Simulation summary

When monoclinic BaScTe$_{3}$ in C2/m is calculated with GGA-PBEsol, the mean interatomic distance between barium and its 7 nearest neighbouring atoms is 3.512 Å.